Calculated properties

With r2SCAN, we obtain for NaBrF2 [P63/mmc] a mean atomic volume of 18 Å3/atom. With LDA, we obtain for GaPbO3 [P-31m] a mean atomic volume of 15 Å3/atom. Calculations on Ti4NiAg [Cmmm] with EAM (force field) (remark: doubtful: it relaxed to a cell whose proportions differ from the given one's by over 8%) yield a mean atomic volume of 17 Å3/atom. With r2SCAN, we obtain for SrLaAu2P2 [P-3m1] (-2.4% axial strain in the [11-20] direction) a mean atomic volume of 23 Å3/atom.